Calculated properties

| formula | symmetry | theory | static dielectric constant κ |
|---|---|---|---|
| Ca2MgMoO6 | P21/c | r²SCAN | 22.0 |
| MgTi4O8 | P1 | r²SCAN+U and HSE06 | 21.1 |
| BaCoO2 | P3_121 | r²SCAN+U and HSE06 | 13.1 |
| MnC6H2O4N2·2H2O | P-1 | r²SCAN+rVV10 and HSE06 | 4.8 |
| Ag2CuAlO4 | P2/m | r²SCAN and HSE06 | 11.4 |
| ordered CdTe0.25Se0.5S0.25 | I-42m | r²SCAN and r²SCAN+rVV10 | 10.0 |
| AgGaSiSe4 | I-4 | r²SCAN and r²SCAN+rVV10 | 9.5 |
| Ag6Mo2O7ClF3 | P3m1 | r²SCAN | 11.1 |
| Sn2Te5 | C2/m | r²SCAN and r²SCAN+rVV10 | 56.6 |
| stibnite-type BiSbSe3 | - | r²SCAN and r²SCAN+rVV10 | 73.3 |
| ordered Cd0.2Zn0.8Se0.8S0.2 | Imm2 | r²SCAN | 9.5 |
| HfGeS3 | Pnma | r²SCAN and r²SCAN+rVV10 | 15.7 |
| ordered Sn0.5Ge0.5Se2 | P-42c | r²SCAN and r²SCAN+rVV10 | 10.6 |
| K2MnF6 | Fm-3m | r²SCAN+U and HSE06 | 5.3 |
| BaAu2GeSe3S | P1 | r²SCAN and r²SCAN+rVV10 | 12.7 |
| ZnMnSe2 | P3m1 | r²SCAN and PBEsol+U | 9.5 |